DFT results

We ran hybrid DFT (HSE06) on SrCuMnSe3 (No. 63) (remark: doubtful: it includes the strain energy of another functional's geometry) and found that its enthalpy of formation is -1.08 eV atom⁻¹.
We ran DFT (PBEsol) on VSn2 (I4/mcm) and found that its enthalpy of formation is -0.11 eV atom⁻¹.
We ran PET-OMAD-S (machine-learned potential) on Nb2WTiC4 (No. 160) and found that its enthalpy of formation is -0.54 eV atom⁻¹.
We ran DFT-LDA on a sheet of Mo2S3Te (C2/m) (1 layer) (remark: doubtful: it includes the strain energy of another functional's geometry) and found that its enthalpy of formation is -0.87 eV atom⁻¹.
We ran MACE-MPA-0 (machine-learned potential) on Ti4VBi2 (I4/mcm) and found that its enthalpy of formation is -0.15 eV atom⁻¹.
We ran DFT (r2SCAN) on Ir5InGa4 (P4/mmm) and found that its enthalpy of formation is -0.39 eV atom⁻¹.
We ran revTPSS on Ca4SnGeTe6 (No. 12) (remark: doubtful: it includes the strain energy of another functional's geometry) and found that its enthalpy of formation is -1.20 eV atom⁻¹.
We ran LAK on Cs4Pb2Cl4IBr3 (No. 38) (remark: doubtful: it includes the strain energy of another functional's geometry) and found that its enthalpy of formation is -1.88 eV atom⁻¹.
When TiNb3Al6Pt6 (No. 25) is calculated with DFT (PBEsol), the enthalpy of formation is -0.62 eV atom⁻¹.
We ran MACE-MPA-0 (machine-learned potential) on Hf4Ti2Si3Ge (No. 8) and found that its enthalpy of formation is -0.66 eV atom⁻¹.
We ran r2SCAN+rVV10 on a free-standing 2D crystal of Ge4SSe3 (No. 11) (thickness 1 layer) (remark: doubtful: it relaxed to a cell whose proportions differ from the given one's by over 8%) and found that its enthalpy of formation is -0.11 eV atom⁻¹.
We ran DFT (r2SCAN) on K2CdSiTe4 (No. 121) and found that its enthalpy of formation is -0.75 eV atom⁻¹.
When Cu2P (No. 129) is calculated with mBEEF (remark: doubtful: it includes the strain energy of another functional's geometry), the enthalpy of formation is 0.04 eV atom⁻¹.
We ran DFT (PBEsol) on CsBiSTe (No. 160) and found that its enthalpy of formation is -0.71 eV atom⁻¹.
We ran DFT (PBEsol) on Ir4Al (No. 87) and found that its enthalpy of formation is -0.30 eV atom⁻¹.
When RhMnNi2Se8 (C2/m) is calculated with r2SCAN+rVV10 (remark: not the ground state), the enthalpy of formation is -0.45 eV atom⁻¹.
When Nb3ReSe8 (No. 8) is calculated with HSE06+D3(BJ) (remark: doubtful: it includes the strain energy of another functional's geometry), the enthalpy of formation is -0.87 eV atom⁻¹.
We ran DFT (PBEsol) on BaPd3Ga4 (P4/mmm) and found that its enthalpy of formation is -0.56 eV atom⁻¹.
We ran MACE-MPA-0 (machine-learned potential) on Ag3Cu7 (No. 123) and found that its enthalpy of formation is 0.05 eV atom⁻¹.
When Ir8Te3S9 (P1) is calculated with r2SCAN-L (remark: doubtful: it includes the strain energy of another functional's geometry), the enthalpy of formation is -0.28 eV atom⁻¹.
When Cs4AcY3Te8 (C2/m) is calculated with DFT (PBEsol), the enthalpy of formation is -1.41 eV atom⁻¹.
When Ti4C3As (No. 194) is calculated with hybrid DFT (HSE06) (remark: doubtful: it includes the strain energy of another functional's geometry), the enthalpy of formation is -1.04 eV atom⁻¹.
We ran LAK on Zr3Ti3Sn2Pb (No. 189) (remark: doubtful: it includes the strain energy of another functional's geometry) and found that its enthalpy of formation is -0.28 eV atom⁻¹.
We ran hybrid DFT (HSE06) on Ga5Sb3Se3 (No. 25) and found that its enthalpy of formation is -0.42 eV atom⁻¹.
When Hf8Ni6CuAu (No. 8) is calculated with r2SCAN+rVV10 (remark: doubtful: it includes the strain energy of another functional's geometry), the enthalpy of formation is -0.44 eV atom⁻¹.
We ran rMS-RPBEl on MnIr5 (No. 65) (remark: doubtful: it includes the strain energy of another functional's geometry) and found that its enthalpy of formation is -0.13 eV atom⁻¹.
When CaGa2P2O7 (No. 155) is calculated with MACE-MPA-0 (machine-learned potential), the enthalpy of formation is -2.15 eV atom⁻¹.
We ran PET-OMat-S (machine-learned potential) on U2SbN2 (I4/mmm) and found that its enthalpy of formation is -1.26 eV atom⁻¹.
When SnNi2Se3 (P-3m1) is calculated with DFT (PBEsol), the enthalpy of formation is -0.35 eV atom⁻¹.
When CsSnFBr2 (No. 11) is calculated with PET-MAD-S 1.6 (machine-learned potential), the enthalpy of formation is -1.90 eV atom⁻¹.
We ran DFT (PBEsol) on Na2Li2PbSb2 (No. 166) and found that its enthalpy of formation is -0.42 eV atom⁻¹.
When SrCaLa2Ag2Te6 (No. 6) is calculated with DFT (r2SCAN), the enthalpy of formation is -1.47 eV atom⁻¹.